{"formula": "monoclinic Tl₃LaSb₂Se₆", "sg": "No. 12", "xc": "r2SCAN+rVV10", "Sb 5s orbital occupancy per atom": 1.9, "centroid of the occupied Sb 5s PDOS (E_VBM = 0) [eV]": -8.12, "Sb 5p orbital occupancy per atom": 2.4, "Se 4p orbital occupancy per atom": 4.5, "centroid of the occupied Se 4p PDOS (E_VBM = 0) [eV]": -2.32}